Calculated properties

Crystal  Symmetry  System  Theory  Remark  Result
alpha-TiNBr  Pmmn  S substituting for Br, 12.5% S  PBE+D3(BJ)  doubtful: the moment doesn't fit the electron count, so bands are partly filled on this k-mesh  total magnetic moment per cell 0.555 Bohr magnetons; maximum atom-resolved spin moment 0.249 Bohr magnetons
Al4TeSe2S  P3m1  Bi substituting for Se (site 2 of 2), 1 in 8  SCAN  doubtful  total magnetic moment per cell 0.396 Bohr magnetons; maximum atom-resolved spin moment 0.155 Bohr magnetons
hexagonal perovskite rubidium nickel chloride  -  neutral Ni vacancy defect, 30-atom cell  PBEsol  -  total magnetic moment per cell 7.998 Bohr magnetons; maximum atom-resolved spin moment 1.299 Bohr magnetons
Cd3Zn3S4Se2  P3m1  Bi substituting for Cd (site 2 of 3), 1 in 9  PBE  doubtful: the moment doesn't fit the electron count, so bands are partly filled on this k-mesh  total magnetic moment per cell 0.778 Bohr magnetons; maximum atom-resolved spin moment 0.124 Bohr magnetons
PbFCl  Pmmn  O substituting for F, under -2% of biaxial strain in the (100) plane, 1 in 8  PBEsol  -  total magnetic moment per cell 1 Bohr magnetons; maximum atom-resolved spin moment 0.340 Bohr magnetons
alpha-silicon nitride  -  Se-on-N substitution (site 1 of 4), 1 in 16  AM05  -  total magnetic moment per cell 1 Bohr magnetons; maximum atom-resolved spin moment 0.339 Bohr magnetons
ordered Sc0.6In0.4N  C2/m  C-on-N substitution (site 1 of 3), 6.67% C  PBE  doubtful  total magnetic moment per cell 0.254 Bohr magnetons; maximum atom-resolved spin moment 0.043 Bohr magnetons
Bi2Sb2SeTe5  Cm  neutral Bi vacancy defect (site 2 of 2), 30-atom cell  r²SCAN+rVV10  doubtful: the moment doesn't fit the electron count, so bands are partly filled on this k-mesh  total magnetic moment per cell 1.617 Bohr magnetons; maximum atom-resolved spin moment 0.223 Bohr magnetons
cubic perovskite potassium magnesium fluoride  -  Hg-on-K substitution, 1 in 7  BLYP  -  total magnetic moment per cell 0.999 Bohr magnetons; maximum atom-resolved spin moment 0.506 Bohr magnetons
ordered InSe0.5S0.5  -  P-on-Se substitution in a sheet, 1 in 9  PBEsol  -  total magnetic moment per cell 1 Bohr magnetons; maximum atom-resolved spin moment 0.258 Bohr magnetons
cubic strontium fluoride  Fm-3m  In-on-Sr substitution, 1 in 8  LDA  -  total magnetic moment per cell 0.967 Bohr magnetons; maximum atom-resolved spin moment 0.452 Bohr magnetons
AlGa2AsSb2  Cm  neutral Ga vacancy defect (site 3 of 4), 36-atom cell  PBE  doubtful  total magnetic moment per cell 0.104 Bohr magnetons; maximum atom-resolved spin moment 0.012 Bohr magnetons
ordered Ge2.5Si0.5N4  I-4  neutral N vacancy defect (next to 3 Ge), 28-atom cell  AM05  doubtful: the moment doesn't fit the electron count, so bands are partly filled on this k-mesh  total magnetic moment per cell 0.831 Bohr magnetons; maximum atom-resolved spin moment 0.254 Bohr magnetons
InGaSe2  P3m1  Ge substituting for Ga (site 4 of 4), 25% Ge  PBE+D3(BJ)  doubtful  total magnetic moment per cell 0.083 Bohr magnetons; maximum atom-resolved spin moment 0.018 Bohr magnetons
MgZnTe2  R3m  neutral Zn vacancy (site 1 of 2), 32-atom cell  r2SCAN  doubtful: the moment doesn't fit the electron count, so bands are partly filled on this k-mesh  total magnetic moment per cell 1.888 Bohr magnetons; maximum atom-resolved spin moment 0.213 Bohr magnetons
magnesium germanium nitride  P3m1  Bi-on-Ge substitution, under -0.5% of biaxial strain in the (0001) plane (on the ordered crystal's own axes), 1 in 9  LDA  doubtful: the moment doesn't fit the electron count, so bands are partly filled on this k-mesh  total magnetic moment per cell 0.778 Bohr magnetons; maximum atom-resolved spin moment 0.166 Bohr magnetons
InAlPAs  Pmm2  neutral In vacancy, 32-atom cell  LDA  doubtful: the moment doesn't fit the electron count, so bands are partly filled on this k-mesh  total magnetic moment per cell 0.720 Bohr magnetons; maximum atom-resolved spin moment 0.076 Bohr magnetons
ordered Si0.5Ge0.5  Pmma  neutral Si vacancy defect, 32-atom cell  PBE  doubtful  total magnetic moment per cell 0.138 Bohr magnetons; maximum atom-resolved spin moment 0.010 Bohr magnetons
antifluorite Li2S  Fm-3m  neutral H interstitial, 48-atom cell  PBEsol  -  total magnetic moment per cell 1 Bohr magnetons
GaInZn2Sc2O8  Cm  neutral Sc vacancy defect (site 1 of 2), 28-atom cell  PBEsol  -  total magnetic moment per cell 3 Bohr magnetons; maximum atom-resolved spin moment 0.511 Bohr magnetons
ordered AlP0.5As0.5  R3m  Zn-on-Al substitution (next to 3 As and 1 P), 1 in 16  LDA  doubtful: the moment doesn't fit the electron count, so bands are partly filled on this k-mesh  total magnetic moment per cell 0.527 Bohr magnetons; maximum atom-resolved spin moment 0.048 Bohr magnetons
graphite (carbon)  P63/mmc  neutral H at an interstitial site, 36-atom cell  RPBE  doubtful: the moment doesn't fit the electron count, so bands are partly filled on this k-mesh  total magnetic moment per cell 0.753 Bohr magnetons; maximum atom-resolved spin moment 0.051 Bohr magnetons
Al2Ru  I4/mmm  neutral Al-on-Ru antisite defect, 27-atom cell  PBE  doubtful  total magnetic moment per cell 0.006 Bohr magnetons; maximum atom-resolved spin moment 0.001 Bohr magnetons
strontium lanthanum gallate  Imm2  neutral Sr vacancy defect, under -1.5% of biaxial strain in the (100) plane, 35-atom cell  WC  -  total magnetic moment per cell 2 Bohr magnetons; maximum atom-resolved spin moment 0.525 Bohr magnetons
GeSi2N4  P21/m  neutral N vacancy defect (site 3 of 4), 28-atom cell  HSE06  doubtful  total magnetic moment per cell 0.000 Bohr magnetons; maximum atom-resolved spin moment 0.000 Bohr magnetons
CrNaSe2  R-3m  Pt-on-Cr substitution, 25% Pt  PBEsol  doubtful: the moment doesn't fit the electron count, so bands are partly filled on this k-mesh  total magnetic moment per cell 8.47 Bohr magnetons; maximum atom-resolved spin moment 2.914 Bohr magnetons
ordered GaSb0.25As0.75  P3m1  neutral Sb vacancy defect, 32-atom cell  PBEsol  doubtful  total magnetic moment per cell 0.328 Bohr magnetons; maximum atom-resolved spin moment 0.036 Bohr magnetons
antifluorite lithium selenide  -  As-on-Se substitution, 1 in 16  r²SCAN+D4  -  total magnetic moment per cell 1 Bohr magnetons; maximum atom-resolved spin moment 0.309 Bohr magnetons
perovskite barium stannate  -  neutral Sn vacancy defect, 40-atom cell  PBE+D3  doubtful: the moment doesn't fit the electron count, so bands are partly filled on this k-mesh  total magnetic moment per cell 3.334 Bohr magnetons; maximum atom-resolved spin moment 0.275 Bohr magnetons
ZnMgSiO4  Imma  neutral Zn vacancy defect, 28-atom cell  AM05  -  total magnetic moment per cell 1.982 Bohr magnetons; maximum atom-resolved spin moment 0.198 Bohr magnetons
barium aluminum tantalate  Fm-3m  Hf-on-Al substitution, 1 in 4  PBEsol  doubtful  total magnetic moment per cell 0.331 Bohr magnetons; maximum atom-resolved spin moment 0.056 Bohr magnetons
rutile titanium dioxide  P42/mnm  neutral Ti vacancy defect, 24-atom cell  PBEsol  -  total magnetic moment per cell 3.986 Bohr magnetons